DFT results

HISS predicts that monoclinic TaTe2Br2 [C2/m] has a calculated band-gap energy of 0.00 eV. r2SCAN predicts that the (0001) surface of rhombohedral Cr3N2 [R-3c] (slab thickness = 7.1 Å) has a calculated band-gap energy of 0.00 eV. rev-vdW-DF2 predicts that the (110) surface of tetragonal Pd5Ag4Zn [P4/mmm] (slab thickness = 6.0 Å) has a calculated band-gap energy of 0.00 eV. HSE06 gives a film with its surfaces parallel to the (001) planes of CaRhSn2 (≈15-Å-thick layer) a calculated band-gap energy of 0.00 eV. HSE06 gives the (11-20) surface of rhombohedral lithium antimonate [R-3c] (slab thickness = 10.4 Å) a calculated band-gap energy of 2.86 eV. HSE06 predicts that the (001) surface of monoclinic Pd8AuSn2 [C2/m] (slab thickness = 12.1 Å) has a calculated band-gap energy of 0.00 eV. LDA predicts that ZnSe [R3m] has a calculated band-gap energy of 1.30 eV. As measured, ZnSe (F-43m) has a band gap of 2.7 eV (bulk). HSE06 predicts that Pt2NiSi4 [R-3m] has a calculated band-gap energy of 0.00 eV.